Computed values

Q: What does r2SCAN with HSE06 band edges give for C$_{\mathrm{i}}$ in monoclinic HfO$_{2}$ (P2$_{1}$/c) (under the most favourable growth conditions for the dopant, Δμ_C = 0 eV relative to the elemental phase) (remark: a lower state may be missing; not checked against measurements)?
A: The energy of formation for net charge -1 with the electron chemical potential at the VBM is 9.60 eV and the energy of formation for net charge -2 with the electron chemical potential at the VBM is 13.03 eV.